DFT results

MoCp(CO)2(NO) adsorbed on Mo(321) precovered with 10.8 O per nm², 1.67 nm² cell by optB88-vdW//rev-vdW-DF2 (remark: the same calculation in rev-vdW-DF2 missed its lab check on clean surfaces; it may split as it lands) -> adsorption energy difference from the bare surface (positive if weaker) 3.07 eV
SiH3SiH2 adsorbed on Ru(0001) precovered with 3.1 Me-amd per nm², 1.59 nm² cell, Me-amd: N,N'-dimethylacetamidinate by rev-vdW-DF2 (remark: this method missed its lab check on clean surfaces; an adsorbate has partly split; an adsorbed state may be short-lived; the clean surface's cell may differ in width) -> adsorption energy difference from the bare surface (positive if weaker) 1.46 eV